Simulation summary

Crystal & Symmetry & Functional & Remark & Result \\
\hline
double perovskite Sr2CrSbO6 & I4/m & DFT-HSE06 & - & calculated min. direct gap 3.54 eV; calculated SOC-corrected band gap 3.49 eV \\
CsFeInH6 & P312 & DFT-HSE06 & - & calculated min. direct gap 3.18 eV; calculated SOC-corrected band gap 2.96 eV \\
Ba2V2O7 & P-1 & GW (G0W0@r²SCAN) & - & calculated min. direct gap 5.14 eV; quasiparticle residue at the top of the valence band 0.74; quasiparticle weight at the conduction band minimum 0.73; calculated SOC-corrected band gap 5.11 eV; calculated direct band gap with SOC 5.14 eV \\
KBi3O4I2 & Amm2 & DFT-HSE06 & - & calculated min. direct gap 3.07 eV; calculated SOC-corrected band gap 2.05 eV; calculated direct band gap with SOC 2.25 eV \\
Sr2MnHfO6 & C2/m & DFT-HSE06 & - & calculated min. direct gap 3.48 eV; calculated SOC-corrected band gap 3.48 eV \\
KLiHgTe2 & I-4m2 & r²SCAN+rVV10 & - & calculated min. direct gap 0.99 eV; calculated SOC-corrected band gap 0.82 eV \\
Cs2LiNd(BO3)2 & Pbcm & DFT-HSE06 & 4f levels left out & calculated min. direct gap 6.34 eV \\
Ba3MgSi2O8 & P-3 & DFT-HSE06 & - & calculated min. direct gap 6.61 eV; calculated SOC-corrected band gap 6.59 eV \\
SrAg2MgF6 & P2_1/c & DFT-HSE06 & - & calculated min. direct gap 4.28 eV; calculated SOC-corrected band gap 4.09 eV \\
perovskite cesium cadmium fluoride & - & DFT-HSE06 & - & calculated min. direct gap 6.71 eV; calculated SOC-corrected band gap 5.41 eV \\
Rb2NaReO4 & I-4 & DFT-HSE06 & - & calculated min. direct gap 3.14 eV; calculated SOC-corrected band gap 2.92 eV; calculated direct band gap with SOC 3.12 eV \\
GaAlN2 & P3m1 & DFT-HSE06 & - & calculated min. direct gap 4.21 eV; calculated SOC-corrected band gap 4.20 eV \\
Tb2GeB2O8 & Pbcn & DFT-HSE06 & 4f levels left out & calculated min. direct gap 6.77 eV \\
C3H8N10O4 & P-1 & DFT-HSE06 & - & calculated min. direct gap 3.09 eV; calculated SOC-corrected band gap 3.05 eV \\
Na3GaH6 & Cmc2_1 & DFT-HSE06 & - & calculated min. direct gap 3.59 eV; calculated SOC-corrected band gap 3.52 eV \\
Ba3CdTc2O9 & P-3m1 & DFT-HSE06 & - & calculated min. direct gap 1.46 eV \\
C20H24CuN2O4 & P-1 & DFT-HSE06 & - & calculated min. direct gap 3.88 eV \\
RbBi2Br7 & P-1 & DFT-HSE06 & - & calculated min. direct gap 3.74 eV; calculated SOC-corrected band gap 2.86 eV; calculated direct band gap with SOC 2.88 eV \\
PbVOF5 & Pbcm & DFT-HSE06 & - & calculated min. direct gap 3.65 eV; calculated SOC-corrected band gap 3.63 eV; calculated direct band gap with SOC 3.63 eV \\
PrTmS3 & P21/m & DFT-HSE06 & 4f levels left out & calculated min. direct gap 1.39 eV \\
AuIrSe4 & P2/m & DFT-r2SCAN & - & calculated min. direct gap 0.83 eV; calculated SOC-corrected band gap 0.31 eV \\
BaMnF6 & Fm-3m & DFT-HSE06 & - & calculated min. direct gap 5.81 eV \\
RbLi3Zn4F12 & Im-3 & DFT-HSE06 & - & calculated min. direct gap 6.78 eV; calculated SOC-corrected band gap 6.73 eV \\
Rb2UOs3O12 & C2 & DFT-HSE06 & - & calculated min. direct gap 0.28 eV \\
LiAgNiF4 & Imma & DFT-HSE06 & - & calculated min. direct gap 4.13 eV \\
NaCuTiO3 & Pnma & DFT-r2SCAN & - & calculated min. direct gap 2.06 eV \\
C12H10HgSe2 & P21/c & DFT-HSE06 & - & calculated min. direct gap 3.21 eV; calculated SOC-corrected band gap 2.97 eV; calculated direct band gap with SOC 3.21 eV \\
C18H8S6 & P2_1/c & DFT-HSE06 & - & calculated min. direct gap 2.22 eV; calculated SOC-corrected band gap 2.21 eV \\
Rb8ZrMo6O24 & C2/m & DFT-r2SCAN & - & calculated min. direct gap 4.40 eV \\
LiSr3AuO6 & R-3c & DFT-HSE06 & - & calculated min. direct gap 3.83 eV; calculated SOC-corrected band gap 3.80 eV; calculated direct band gap with SOC 3.85 eV \\
C14H14ClNO2S & P-1 & DFT-HSE06 & - & calculated min. direct gap 4.30 eV; calculated SOC-corrected band gap 4.26 eV \\
Ag7NbS6 & P1 & DFT-HSE06 & - & calculated min. direct gap 1.53 eV; calculated SOC-corrected band gap 1.52 eV \\